First-principles data

amorphous InGaZnO4 (cooled at 270 K/ps), O atom (neighbours Ga at 1.86 Å (which has 4 O), Zn at 2.05 Å (4 O), In at 2.18 Å (6 O), In at 2.36 Å (6 O); 2.58 Å from the defect) at an O vacancy (charge 0; the missing O was bonded to 1 In, 2 Ga and 1 Zn; nearest metals In at 1.2 Å, Ga at 1.7 Å, Ga at 2.3 Å, Zn at 2.6 Å and In at 3.6 Å), 1 eV broadening, energy scale calibrated to ZnO's measured peak | r2SCAN with a full core hole (remark: not checked against measurements; a learned potential made the glass) | absolute height of the 1st of 3 peaks in the oxygen K-edge absorption spectrum 1.39 Mb | cross section at the 2nd of 3 maxima in the O K-edge NEXAFS 0.78 Mb | O K-edge NEXAFS cross section at the 3rd of 3 maxima 0.72 Mb